Simulation summary

When Sr2B2O5 (space group Immm) is calculated with PBEsol+D3 (remark: doubtful: it includes the strain energy of another functional's geometry), the heat of formation is -2.81 eV/atom.